GeSiO4 (010) surface in P21/c, 8.6 Å thick
functional: PBEsol
electron affinity: 5.43 eV

orthorhombic V2O5 in Pmmn, 2D slab, 2L
functional: LDA+U
electron affinity: 6.71 eV
measured: V2O5 (Pmmn): electron affinity = 6.46 eV